Calculated properties

| Compound | Symmetry | System | Functional | Result |
|---|---|---|---|---|
| TaRh5Ga4 | P4/mmm, No. 123 | - | r²SCAN | volume per atom 14 Å³ per atom |
| ordered Ga0.5Al0.5Sb | R3m, No. 160 | (11-20) surface, slab: large | the study of adsorption in HSE06+D4 (starting from r2SCAN's structures) | energy of adsorption of NH3 from the D4-corrected HSE06 hybrid functional -1.61 eV |
| CaBiO2Cl | P2_1/m, No. 11 | - | r²SCAN | elongation of the equilibrium morphology 1.157; equilibrium crystal shape (ECS) flatness 1.8; Wulff area fraction of the main facet family 28 %; ⟨γ⟩_Wulff 0.45 J m-2; formation energy of a 5 nm nanoparticle -2.154 eV atom⁻¹; sphericity of the equilibrium crystal shape 0.83 |
| LaAg2Bi2 | Cmcm, No. 63 | (101) surface | r2SCAN+rVV10 | γ_surf 0.9 J m-2 |
| Mg5Rh6Ge | Immm, No. 71 | (123) surface | r²SCAN | work function φ 4.3 eV |
| RbBa8Ag7Te8F8 | I-4m2, No. 119 | no spin | r2SCAN+rVV10 | formation energy from the elements -2.2 eV atom⁻¹ |
| SrB4Se7 | Pmn2_1, No. 31 | - | the study of doping limits (r2SCAN, against HSE06's band edges) | upper limit of the Fermi level under n-type doping, measured down from the CBM 1.57 eV; E_F − E_V at the p-type doping limit -0.11 eV; larger of the n-type and p-type doping limits 1.57 eV |
| ullmannite-type PdSbS | - | (100) surface | RPBE | work function φ 4.7 eV |
| MnGa2 | P-1, No. 2 | elements: metals | r²SCAN | formation energy of the most stable exchange antisite pair 0.72 eV |
| trinickel tetrasulfide | Fd-3m, No. 227 | - | r2SCAN+rVV10 | shear elastic modulus 52 GPa; Young modulus 136 GPa |
| Zr3AlO | Cmcm, No. 63 | (131) surface | r²SCAN | γ_surf 1.8 J m-2 |
| W5N6 | P6_3/mcm, No. 193 | - | OFR2 | volume per atom 10 Å³ per atom |
| calcite-type indium borate | - | - | r²SCAN | elongation of the equilibrium morphology 1; equilibrium crystal shape (ECS) flatness 1.34; Wulff area fraction of the main facet family 75 %; ⟨γ⟩_Wulff 0.998 J m-2; formation energy of a 5 nm nanoparticle -2.198 eV atom⁻¹; sphericity of the equilibrium crystal shape 0.88 |
| bismuth selenide | R-3m, No. 166 | elements: Bi and Se | HSE06+D3 | lowest E_f(Bi_Se + Se_Bi) 2.19 eV |
| Mg3Se2S | Cc, No. 9 | - | HSE | calculated band gap E_g 3.9 eV |
| Hf3Cd3O | Fd-3m, No. 227 | (110) surface | r2SCAN+rVV10 | γ_surf 1.6 J m-2 |